Calculated properties

Task: estimate the r2SCAN meta-GGA result for Ru on Hf's site at the I2 stacking fault on (0001) in Hf [P63/mmc] (remark: this method missed its lab check; a lower structure may be missing).
Answer: change in fault energy per 1% of sites, estimated for a dilute random solid solution -6.7 mJ/m²